Calculated properties

* SiH adsorbed on Mo(321), simulation cell of 1.11 nm² in the surface plane: rev-vdW-DF2 surface work function at 11.7 adsorbates/nm² 4.56 eV, Bader net charge per adsorbed species (mean) at 11.7/nm² -0.16 e, surface work function at 12.6 adsorbates/nm² 4.42 eV, Bader net charge per adsorbed species (mean) at 12.6/nm² -0.14 e
* m-HfO2, iridium substitutional on hafnium (IrHf), total magnetization (μB): 0 for q = -1, 1 for q = -2: hybrid DFT (HSE06) (remark: a lower electronic state was found; one charge is never the lowest (negative U); one vibration describes it poorly; such values missed their lab check) dimensionless Huang–Rhys coupling constant S for the defect relaxing in charge state -1 from its charge -2 geometry 120, effective phonon energy at charge -1, -1/-2 configuration coordinate 26 meV, effective phonon energy at charge -2, -1/-2 configuration coordinate 16 meV
* α-Al2O3, vacancy–silicon defect pair (VAl–SiAl), in the lowest-energy configuration along its migration path: hybrid DFT (HSE06) (remark: not checked against measurements) lowest principal value of the elastic dipole tensor for q = -2, EF = E_VBM (positive = expansive) -0.9 eV, intermediate principal double-force moment of the defect (elastic dipole, positive = expansive), charge -2, Fermi level at the top of the valence band 6.0 eV, largest principal value of the elastic dipole tensor in charge state -2 with the Fermi level at the VBM (positive for lattice expansion) 7.4 eV
* a-InGaZnO4 (cooling rate 270 K/ps), Ga atom (with a share of the trapped electrons; neighbours O at 1.88, 1.88 and 1.93 Å; nearest metal In at 2.64 Å; 2.56 Å from the defect) at interstitial H (charge -1; as a hydroxyl; nearest metals Zn at 2.4 Å, Zn at 2.4 Å, In at 2.5 Å, Ga at 2.6 Å and In at 2.6 Å): DFT (r2SCAN) (remark: such values missed their lab check; a learned potential made the glass; metals trap two of the electrons, and in HSE06 such forms are almost never as stable as charge +1; the sign means little, as η is near 1) ⁷¹Ga quadrupolar coupling constant C_Q 8.5 MHz, EFG asymmetry parameter η 0.75
* Cl transfer from TiCpCl3* to AlH2* to form TiCpCl2* and AlH2Cl* on Al-terminated Al3Ti(110): r2SCAN+rVV10//rev-vdW-DF2 (remark: the same calculation in rev-vdW-DF2 missed its lab check; may include the slab's own magnetism; only an estimate, as no saddle converged) activation barrier with respect to the separately adsorbed reactants 0.35 eV
* amorphous Ga2O3 (a-Ga2O3), Ga atom (bonded to 4 O; 3.66 Å from the defect) at an O vacancy (charge 0; the missing O was bonded to 3 Ga; nearest metals Ga at 1.4 Å, Ga at 1.6 Å, Ga at 2.1 Å, Ga at 3.0 Å and Ga at 3.4 Å): LAK on r2SCAN geometries (remark: such values missed their lab check; a learned potential made the glass) ⁷¹Ga quadrupolar coupling constant C_Q -11.6 MHz
* clean RuAl(110) surface, surface Ru atom (bonded to H, 6 Al and 4 Ru, and to Si of the adsorbate; 0.1 Å above the adsorbate-free surface's top heavy atom; one of 2 alike) beside reacted SiH3(NEt2) (split into C4H11NSi (on Al and Ru) and 2 × H (on Ru)), 1.00 nm⁻² coverage: r2SCAN on r2SCAN+rVV10 geometries (remark: other products may be lower) Bader atomic charge q(Ru) in the electronic ground state -1.79 e, Bader atomic charge q(Ru) in the core-hole final state, hole charge counted -1.67 e
* OH on bare tetragonal rutile SnO2(110), adsorbed without dissociation, 0.78/nm²: rev-vdW-DF2//r2SCAN+rVV10 (remark: not checked against measurements; depends on the slab's thickness) ΔE_ads (negative means binding) -1.76 eV
* non-crystalline HfAl2O5, reaction Al-O + H2O → Al-OH + H-O of one molecule with one Al-O bond, average of 2 typical bonds: rev-vdW-DF2 on r2SCAN+rVV10 geometries (remark: barely checked against measurements; a learned potential made the glass; probably about 0.2 eV too low, to judge by coupled cluster on molecules; the search is unsure in glasses with a metal; many such bonds gave no path; the molecule may have easier ways to react; at some sites the attacked bond doesn't fully break; at some sites a higher saddle may lie on the way; at some sites it includes a lasting rearrangement of the glass) reaction barrier measured from the free molecule and the empty glass 1.34 eV
* clean W(110), reaction HfCp(NMe2)3 → C11H22HfN3* + H* (by C-H scission; HfCp(NMe2)3 = (cyclopentadienyl)tris(dimethylamido)hafnium) at a full inhibitor layer of octylphosphonic acid (bound by OctPO3H2 → PC8H18O3* + ½ H2; 5.4 per nm²), lateral cell area: 1.48 nm²: r2SCAN+rVV10 (remark: not checked against measurements; a surface atom is drawn up, over an unknown barrier; from a constrained structure, not a true saddle) ETS − E(separated reactants) 11.05 eV, barrier height measured from the adsorbed state 11.62 eV, transition-state destabilization by the inhibitor (positive if raised), inhibited minus uninhibited surface at their respective best sites 14.26 eV
* loss of one H atom from adsorbed HCN to the Hf/N-terminated HfN(100) surface, leaving CN* and H*: harmonic transition-state theory on optB88-vdW//rev-vdW-DF2 (remark: the same calculation in rev-vdW-DF2 missed its lab check on barriers; the program warned about an electronic state) log10 k_fwd (s⁻¹) at 200 °C 5.4, log10 k_fwd (s⁻¹) at 300 °C 6.8, log10 k_fwd (s⁻¹) at 400 °C 7.8, log10 kb (s⁻¹ per site, unit coverages) at 300 °C 0.8
* (2×1)-reconstructed Si(001) with all other surface sites left bare, band of the bend of SiH bonded to three Si (4 modes per cell) at the reacting site before the step H* + H* → H2(g) (at the two atoms of one dimer (Si-H and Si-H)), lateral cell size 2.4 nm²: r2SCAN+rVV10 min. harmonic freq. in the band 594 cm^-1, harmonic frequency ω of the band's highest-frequency mode 627 cm^-1
* two-atom system of uncharged In and Ir in free space, ΔE = E_pair − ΣE_atom, lowest electronic state identified: scalar-relativistic CCSD(T) (remark: not checked against measurements; lacks spin-orbit coupling, which matters here) interaction energy ΔE_int at 1.1 Å 189.3 eV, interaction energy ΔE_int at 1.2 Å 122.3 eV, interaction energy ΔE_int at 1.3 Å 78.95 eV, interaction energy ΔE_int at 1.4 Å 50.73 eV, interaction energy ΔE_int at 1.5 Å 32.26 eV, interaction energy ΔE_int at 1.6 Å 20.02 eV
* HfO2:Er (Pca2₁, 6.25% cation-site substitution, 1.56% of O sites vacant for charge balance), (001) film, biaxial strain ε = +2%, one quasi-random cation arrangement in a Hf30Er2O63 cell: r2SCAN+rVV10 average dynamical charge of Er, Born (transverse) 3.89 e, average dynamical charge of Hf, Born (transverse) 5.16 e, average dynamical charge of O, Born (transverse) -2.58 e
* gaseous SiH3Ph, name: phenylsilane: r2SCAN-D4//ωB97X-D3(BJ) (remark: not checked against measurements) vertical ionisation energy (VIE) 9.08 eV, adiabatic ionization energy (AIE) 8.86 eV
* NH3 on a β-Si3N4(10-10) substrate with NH2 and NH areal densities of 4.5 and 4.5 nm⁻², respectively, adsorbed without dissociation, 0.76/nm²: r2SCAN+rVV10 shortest N-H···N hydrogen bond length, from surface H to acceptor N 2.12 Å, largest change in d(N–H) from the free to the adsorbed molecule 0.006 Å